Simulation summary

When WRu8 [I4/mmm] is calculated with HSE06, the theoretical VBM–CBM gap is 0.00 eV.
When VZnCd2 [P4/mmm] is calculated with PBEsol, the theoretical VBM–CBM gap is 0.00 eV.
We ran HSE06 on In3GaAs2Sb2 [P3m1] and found that its theoretical VBM–CBM gap is 0.00 eV.
When Nb3Au [P4/nmm] is calculated with HSE06, the theoretical VBM–CBM gap is 0.00 eV. In experiments on Nb3Au (A15, Pm-3n), the band gap is 0 eV (a metal, no gap).
When Sb3N5 [C2/c] is calculated with PBEsol, the theoretical VBM–CBM gap is 0.00 eV.
We ran HSE06 on Zn2CdHg2Se2Te3 [P1] (P1 order with 54% unlike pairs) and found that its theoretical VBM–CBM gap is 1.02 eV.
When ZrSn3Se6Te2 [P3m1] is calculated with rev-vdW-DF2, the theoretical VBM–CBM gap is 0.00 eV.
When Cr3Pt5 [P4/mmm] is calculated with LDA, the theoretical VBM–CBM gap is 0.00 eV.